{"compound": "Ac2H2SeTe", "space_group": "P-3m1", "method": "hybrid DFT (HSE06)", "calculated band-gap energy [eV]": 2.91}
{"compound": "MnP-type SV", "method": "SCAN", "near-Fermi-level density of states (DOS, window half-width ≈ 0.4 eV) [states/eV per atom]": 0.820}
{"compound": "La3Rh2", "space_group": "R-3", "system": "Hf substituting for La (4-fold site), 1 in 18", "method": "HSE12s", "near-Fermi-level density of states (DOS, window half-width ≈ 0.4 eV) [states/eV per atom]": 0.676}
{"compound": "IrLa2Sn8", "space_group": "Cmmm", "system": "Al dopant on a Sn site (Al_{Sn}) (site 2 of 3), 1 in 24", "method": "BEEF-vdW", "near-Fermi-level density of states (DOS, window half-width ≈ 0.4 eV) [states/eV per atom]": 0.434}
{"compound": "AgCu3(110) slab", "space_group": "P4/mmm", "system": "9.5 Å film", "method": "BEEF-vdW", "near-Fermi-level density of states (DOS, window half-width ≈ 0.2 eV) [states/eV per atom]": 0.270}
{"compound": "ScSeTe", "space_group": "Cmcm", "method": "rMS-RPBEl", "remark": "doubtful: it includes the strain energy of another functional's geometry", "ΔE_f [eV atom⁻¹]": -1.24}
{"compound": "VSe2H", "system": "neutral Se vacancy in a sheet, 48-atom cell", "method": "vdW-DF-cx", "valence band maximum below the vacuum level [eV]": 5.59}
{"compound": "Ti3V5Cr16", "space_group": "P-43m", "method": "DFT (PBEsol)", "cell volume per atom [Å³/atom]": 12.4}
{"compound": "Cd2Mg3Se8Zn3", "space_group": "Pm", "system": "Sb dopant on a Se site (Sb_{Se}) (site 7 of 8), 1 in 16", "method": "DD-PBE0", "calculated E_LUMO − E_HOMO [eV]": 0.000}
{"compound": "KP2Rh2(101) slab", "space_group": "I4/mmm", "system": "11.1 Å film", "method": "hybrid DFT (HSE06)", "work function Φ [eV]": 4.52}
{"compound": "Nb5W", "space_group": "Cmmm", "system": "neutral vacancy on the Nb sublattice (V_{Nb}) (next to 8 Nb), 24-atom cell, W-rich", "method": "PET-OMat-S (machine-learned potential)", "formation energy E_f [eV]": 2.73}
{"compound": "Au2BaCa2", "space_group": "Cmc21", "system": "Rb dopant on a Ba site (Rb_{Ba}), 1 in 6", "method": "r2SCAN+SOC", "remark": "doubtful: it includes the strain energy of another functional's geometry", "ΔE_sub [eV]": 0.87}
{"compound": "AlCuSe2", "space_group": "P42/m", "system": "Zn dopant on a Cu site (Zn_{Cu}), 1 in 8", "method": "hybrid DFT (HSE06)", "remark": "doubtful: the cell's symmetry or starting geometry may have kept it from a lower structure", "ΔE_sub [eV]": 1.23}
{"compound": "RhV4(001) slab", "space_group": "C2/m", "system": "13.1 Å film", "method": "rev-vdW-DF2", "near-Fermi-level density of states (DOS, window half-width ≈ 0.2 eV) [states/eV per atom]": 1.101}
{"compound": "MnTa3", "space_group": "Pm-3n", "system": "Nb dopant on a Ta site (Nb_{Ta}), 1 in 24", "method": "hybrid DFT (HSE06)", "near-Fermi-level density of states (DOS, window half-width ≈ 0.4 eV) [states/eV per atom]": 0.793}
{"compound": "As7O24SbZn12", "space_group": "P1", "method": "DFT (PBEsol)", "average distance between Sb and its 3 nearest neighbours [angstrom]": 1.965}
{"compound": "BW3", "space_group": "Cmcm", "method": "DFT (r2SCAN)", "lattice parameter along the a axis [angstrom]": 3.127, "length of lattice vector b [angstrom]": 9.224, "c-axis lattice parameter [angstrom]": 7.385}
{"compound": "FeRhS4(001) slab", "space_group": "P21/c", "system": "11.0 Å film", "method": "r2SCAN+rVV10", "largest local spin magnetic moment μ_spin [μ_B]": 1.018}
{"compound": "GeHfO4(010) slab", "space_group": "P21212", "system": "10.0 Å film", "method": "DFT (LDA)", "remark": "doubtful: it includes the strain energy of another functional's geometry", "γ_surf [J m⁻²]": 1.50}
{"compound": "ClCs2HO", "system": "(010) film, about 9 Å thick (on the ordered crystal's own axes), with Tl for the outermost Cs", "method": "DFT (LDA)", "valence band maximum below the vacuum level [eV]": 4.80}
{"compound": "Bi4Te3SeS2", "space_group": "Cm", "method": "HSE06+D3", "calculated band-gap energy [eV]": 0.73}
{"compound": "Ba3O9W2", "space_group": "R-3c", "system": "Hf dopant on a Ba site (Hf_{Ba}), 1 in 6", "method": "DFT (r2SCAN)", "ΔE_sub [eV]": 3.82}
{"compound": "K2NiF4-type F4K2Zn(100) slab", "system": "10.2 Å film", "method": "DFT (PBEsol)", "γ_surf [J m⁻²]": 0.36}
{"compound": "CuTe3TiTl(010) slab", "space_group": "P21/m", "system": "5.8 Å film", "method": "DFT (PBEsol)", "work function Φ [eV]": 4.75}
{"compound": "W2MoReS8", "space_group": "Imm2", "method": "r2SCAN+rVV10", "lattice parameter along the a axis [angstrom]": 3.162, "length of lattice vector b [angstrom]": 24.88, "c-axis lattice parameter [angstrom]": 5.506}
{"compound": "FeCoPdNi", "space_group": "P4mm", "method": "DFT (PBEsol)", "longitudinal sound velocity v_l (polycrystalline) [km/s]": 5.944, "v_t (polycrystal) [km/s]": 3.178, "Debye temperature Θ_D from the average sound velocity [K]": 464.2}
{"compound": "AlNZr6", "space_group": "R-3", "method": "DFT (r2SCAN)", "lattice parameter along the a axis [angstrom]": 8.495, "c-axis lattice parameter [angstrom]": 7.685, "density ρ [g/cc]": 6.103, "mean nearest-neighbor separation [angstrom]": 2.356, "smallest interatomic separation [angstrom]": 2.250}
{"compound": "Al2Ga3N4P", "space_group": "Cm", "method": "rev-vdW-DF2", "calculated largest energy gap near the Fermi level [eV]": 0.406, "calculated E_LUMO − E_HOMO [eV]": 0.406}
{"compound": "Al10Ba7", "space_group": "R-3m", "system": "Ge dopant on an Al site (Ge_{Al}) (site 2 of 3), 1 in 20", "method": "DFT (r2SCAN)", "near-Fermi-level density of states (DOS, window half-width ≈ 0.4 eV) [states/eV per atom]": 0.449}
{"compound": "Mo3Ta5", "space_group": "C2/m", "method": "hybrid DFT (HSE06)", "near-Fermi-level density of states (DOS, window half-width ≈ 0.4 eV) [states/eV per atom]": 0.638}
{"compound": "As2Ge2Te5", "space_group": "P-3m1", "system": "Re dopant on a Ge site (Re_{Ge}), 12.5% Re", "method": "rev-vdW-DF2", "remark": "doubtful: the moment doesn't fit the electron count, so bands are partly filled on this k-mesh", "total magnetization of the cell [μ_B]": 1.221, "largest local spin magnetic moment μ_spin [μ_B]": 0.633}
{"compound": "Al6Ba5", "space_group": "P-6m2", "system": "La dopant on a Ba site (La_{Ba}) (16-fold site), 1 in 15", "method": "DFT (r2SCAN)", "lattice parameter along the a axis [angstrom]": 6.049, "c-axis lattice parameter [angstrom]": 11.21, "average distance from the dopant site to its 16 nearest neighbors [angstrom]": 3.924, "relative variation of the volume per atom [%]": -1.323}